According to r2SCAN, BiIn9Mg2 [P4/mmm] has a number of electrons in occupied 6p states per Bi atom of 3.0 and a Bi 6p-band center vs. EF (occupied states) of -2.96 eV.
At the r2SCAN level, Cu2PdZr [Cmcm] shows an absorptive part of the interband relative permittivity at 3 eV of 17 and an absorptive part of the interband relative permittivity at 5 eV of 10.
According to r2SCAN, ordered RbK0.5Na0.5O [Ibam] has a dNN(Na–O) of 2.42 Å, a dNN(K–O) of 2.69 Å and a dNN(Rb–O) of 2.78 Å.
At the r2SCAN+U level, PuNiCeO6 [P-31c] shows a V/N of 13.3 Å³/atom.
At the r2SCAN+rVV10 level, Rh2Pt3Se10 [P-3m1] shows an E_f of -0.45 eV atom⁻¹.
At the r2SCAN+rVV10 level, C6H6CdN10O2S [P-1] shows a computed band gap of 3.29 eV.
According to r2SCAN, Ti3Hf2C4 [C2/m] has an average Hf Bader charge of 1.50 e, an average Ti Bader charge of 1.68 e and an average C Bader charge of -2.01 e.
According to r2SCAN, ZrRhGa [P63/mmc] has a maximum ρλ over the transport axes of 15.0 ×10⁻¹⁶ Ω m².
At the r2SCAN+rVV10 level, InGeS3 [C2/m] shows an electric field gradient Vzz at In of -12.2 ×10²¹ V/m², an electric field gradient asymmetry η at the indium nucleus of 0.01, an In quadrupolar coupling magnitude of 229 MHz, a highest In NQR frequency of 38.1 MHz, an electric field gradient Vzz at Ge of -1.84 ×10²¹ V/m² and an electric field gradient asymmetry η at the germanium nucleus of 0.29.
According to HSE06, Fr5HCl4 [Immm] has a computed Eg (direct) of 4.17 eV, a bandgap calculated with spin–orbit coupling (SOC) of 3.62 eV and a computed direct band gap with SOC of 4.15 eV.
According to r2SCAN, ScRhF6 [R-3] has an elastic stiffness C11 of 56.2 GPa, an elastic stiffness C12 of -11.7 GPa, an elastic stiffness C13 of 27.2 GPa, an elastic stiffness C33 of 85.8 GPa, an elastic stiffness C44 of 52.4 GPa and an elastic stiffness C14 of -25.6 GPa.
According to r2SCAN+rVV10 shifted to the HSE06 gap, C32H28Cl2CuN4 [P-1] has a refractive index n (λ → ∞) of 1.81, a high-frequency dielectric constant of 3.27, a refractive index at a wavelength of 589 nm of 1.85, a birefringence Δn at long wavelengths of 0.215, a birefringence at 589 nm of 0.234 and a Vd of 23.
At the r2SCAN level, RuAcLa3 [C2/m] shows a dNN(La–Ru) of 2.61 Å and a dNN(Ac–Ru) of 2.95 Å.
According to r2SCAN, Al16Pt9Y2 [Immm] has an average Y Bader charge of 1.78 e, an average Pt Bader charge of -3.80 e and an average Al Bader charge of 1.92 e.
According to r2SCAN+rVV10, Rb2MgSnSe4 [I-42m] has an energy spacing of the two uppermost valence bands of 0.00 eV.
According to r2SCAN+rVV10 shifted to the HSE06 gap, USr2RbS5 [Immm] has a refractive index na at 589 nm of 2.45, a refractive index n along [010] at λ = 589 nm of 2.47 and a n (E ∥ c, λ = 589 nm) of 2.54.
According to r2SCAN, Co3La2Ge5 [Ibam] has an E_f of -0.53 eV atom⁻¹.
At the r2SCAN level, Al2ZnAu2CuSc2 [P-4m2] shows a shear modulus G of 37.2 GPa, a Young's modulus E of 101 GPa, a Poisson's ratio of 0.36, a ρ of 8.41 g cm⁻³, a modulus of hydrostatic compression of 120 GPa and a universal elastic anisotropy (AU) of 2.1.
At the r2SCAN+U+rVV10 level, Rb4NaMn3Br12 [Im-3m] shows a Mn-3d N(EF) per eV per Mn atom of 0.40 and a Br-4p N(EF) per eV per Br atom of 0.30.
At the r2SCAN level, Ag5As [Cm] shows a dNN(Ag–As) of 2.87 Å and a closest Ag–Ag contact distance of 2.88 Å.
According to r2SCAN, Ag2PtIrBa6 [R3] has an E_f of -0.32 eV atom⁻¹.
At the r2SCAN level, GaCu4La [Cmmm] (remark: metallic, and in good metals electrons carry most of the heat) shows a Wiedemann–Franz estimate of κe at T = 300 K of 37 W/m-K, a B/G of 2.52, a longitudinal elastic wave velocity (vl) of 4.52 km s⁻¹, a transverse sound velocity of 2.30 km s⁻¹, a Debye-averaged speed of sound of 2.58 km s⁻¹, a Debye temp. of 304 K and a theoretical minimum κL of 0.80 W/m-K.
At the r2SCAN level, SnSrO3 [P4/mbm] shows a number of electrons in occupied 5s states per Sn atom of 0.6, a band center ε_5s − E_VBM of occupied Sn states of -6.66 eV, a number of electrons in occupied 5p states per Sn atom of 0.9, a band center ε_5p − E_VBM of occupied Sn states of -3.77 eV, a number of electrons in occupied 2p states per O atom of 5.2 and a band center ε_2p − E_VBM of occupied O states of -1.79 eV.
According to r2SCAN, FePd2Pt2 [I4/mmm] has a real dielectric function ε1(633 nm) of -18 and an ε2 at 633 nm of 24.